Calculated properties

ωB97M-V/SMD//B3LYP-D4 run on Hf–N bond cleavage in Hf(OH)3-NHHf(OH)3 (a cluster model of the oxidized hafnium nitride surface) by F⁻ in aqueous solution, 3 additional explicit H₂O, etchant at 1 mol L⁻¹, path starting with binding of the new group at the metal center (remark: this method missed its lab check; the metal has fewer neighbors than in many solids, so may react far more easily than its film; the metal may hold too few waters; ωB97M-V's barriers on metals are below measured ones; forms with a further bridge, which can be much lower, were left out) finished: free energy of activation ΔG_act (25 °C, max. rise from reactants or any prior minimum) = 62.3 kJ/mol, log10 of the pseudo-first-order Eyring rate constant per bond in s⁻¹ at 25 °C and 1 mol/L etchant = 1.9
rev-vdW-DF2 run on Co_6/α-cristobalite SiO2(101), Cl coverage 4.9 per nm², putative global minimum, unreacted with the surface (remark: the same calculation in r2SCAN+rVV10 missed its lab check; rests on an intact structure that is metastable against reacting with the surface) finished: formation energy per atom with respect to bulk metal = 2.27 eV, per-atom atomisation energy of the adsorbed cluster into gas-phase atoms, leaving the clean slab = 2.90 eV, splitting energy into 4-atom + 2-atom adsorbed clusters = 4.64 eV, splitting energy into 3-atom + 3-atom adsorbed clusters = 4.84 eV